amorphous SiO2 with 4.1 OH per nm², reaction OH* + Si(OH)(OtBu)3 → C12H27O4Si* + H2O (Si(OH)(OtBu)3 = tris(tert-butoxy)(hydroxy)silane), 1.45 nm² cell / HSE06-D3(BJ)//r²SCAN+rVV10 (remark: r2SCAN+rVV10 missed its lab check on barriers; one patch of a glass that a learned potential made; the slab has a lower form) / reaction barrier from the adsorbed state 1.56 eV / ETS − E(separated reactants) -0.07 eV